First-principles data

We ran r2SCAN+rVV10 on InGa7Se8 in P3m1 (+1.2% shear strain between [1-100] and [0001]) and found that its hole mass (harmonic mean over directions) is 0.307 m_e.
We ran optB88-vdW on Ge2SiN4 in Cc (+2.25% shear strain between [010] and [001]) (remark: doubtful) and found that its hole mass (harmonic mean over directions) is 1.432 m_e.
We ran PBE on Na7LiB4O10 in P1 (+1% biaxial strain in the (001) plane) (remark: doubtful) and found that its hole mass (harmonic mean over directions) is 6.190 m_e.
We ran rev-vdW-DF2 on ZrPtS4 in P2/m (-2% biaxial strain in the (100) plane) and found that its hole mass (harmonic mean over directions) is 0.559 m_e, its energy relative to the unstrained cell is 7.714 meV/atom and its mean in-plane stress, positive in tension is -3.098 GPa.
When CdZnMo2O8 in P2 (+1.6% biaxial strain in the (100) plane) is calculated with PBEsol (remark: doubtful), the hole mass (harmonic mean over directions) is 1.855 m_e.
When Ba4Se3O in Pm-3m is calculated with PBE, the hole mass (harmonic mean over directions) is 1.269 m_e, the shear modulus (Hill average) is 23.25 GPa, the Young's modulus (Hill average) is 58.20 GPa, the elastic constant C11 is 84.81 GPa and the elastic constant C12 is 16.15 GPa.
When Mg3HgSTe3 in Pmm2 is calculated with vdW-DF2, the hole mass (harmonic mean over directions) is 0.343 m_e.
When Mg2ZnO3 in P-3m1 (+0.8% uniaxial strain along [0001]) is calculated with PBEsol, the hole mass (harmonic mean over directions) is 1.063 m_e, the energy relative to the unstrained cell is 0.590 meV/atom and the uniaxial stress, positive in tension is 2.337 GPa.
When tantala in Cmmm (+2.4% biaxial strain in the (010) plane, other dimensions held) is calculated with PBEsol, the hole mass (harmonic mean over directions) is 2.355 m_e, the energy relative to the unstrained cell is 27.22 meV/atom and the mean in-plane stress, positive in tension is 12.79 GPa.
We ran rev-vdW-DF2 on Mo4S5Se3 in P3m1 (-1% biaxial strain in the (0001) plane) and found that its hole mass (harmonic mean over directions) is 1.511 m_e, its energy relative to the unstrained cell is 3.177 meV/atom and its mean in-plane stress, positive in tension is -2.578 GPa.
We ran PBEsol on ZnTe2O5 in Pbcn and found that its hole mass (harmonic mean over directions) is 0.664 m_e, its shear modulus (Hill average) is 31.28 GPa, its Young's modulus (Hill average) is 81.36 GPa, its Poisson's ratio (Hill average) is 0.300 and its longitudinal speed of sound in a polycrystal is 4.368 km/s.
When Cu2TiP2Cl2 in Fmm2 is calculated with r2SCAN+rVV10 (remark: doubtful: the gap is so narrow that the bands may be inverted), the hole mass (harmonic mean over directions) is 1.610 m_e.
When BaSrFeH6 in F-43m is calculated with PBEsol (remark: doubtful), the hole mass (harmonic mean over directions) is 6.431 m_e.
We ran LDA on zinc metasilicate in Ibam (+1.5% uniaxial strain along [100]) and found that its hole mass (harmonic mean over directions) is 1.627 m_e.
We ran PBEsol on Ta3VS10 in P-4 and found that its hole mass (harmonic mean over directions) is 0.716 m_e.
When a 2D slab of lead telluride is calculated with GLLB-SC, the hole mass (harmonic mean over directions) is 0.474 m_e.